DFT results

Cl6 Cs1 Pb2 Rb1 (P4/mmm)
functional: DFT-PBEsol
ΔH_f: -1.52 eV per atom